CoGa contact on GaAs(001); DFT-r2SCAN; interfacial energy γ: 1.07 J/m^2